Simulation summary

Compound; System; Method; Remark; Electron affinity χ [eV]
MoSTe; sheet; DFT-PBE; doubtful; 4.14
bismuthyl iodide (BiOI); sheet, uniaxially strained by +1% along a shortest lattice vector; LAK; -; 4.31
hafnium diselenide (HfSe2); sheet, biaxially strained in plane by -0.8%; DFT (LDA); -; 5.27
Hf2SnS5Se; sheet; DFT-PBEsol; -; 5.58
Cd2PCl; sheet, uniaxial strain of +0.8% in the sheet plane, transverse to the shortest primitive vector; PBE+D3; doubtful; 4.37
MoSeTe; sheet; DFT-HSE06; doubtful; 4.15
Ge2SSe; sheet, uniaxially strained in-plane by +2%, normal to a shortest lattice vector, remaining dimensions unchanged; DFT-PBEsol; -; 3.43
La2GeBr2; sheet, biaxially strained in plane by +1.6%; DFT (LDA); -; 4.40
GeBi2SeTe3; sheet; DFT-PBE; doubtful; 5.08
lead sulphide (PbS); sheet, at the lattice parameters of SnS; DFT-PBE; -; 2.97
Ge2Bi3SbTe8; sheet, biaxially strained in plane by -3%; DFT-PBE; -; 3.73
HgPSeS2; sheet; HSE06@PBE; -; 3.83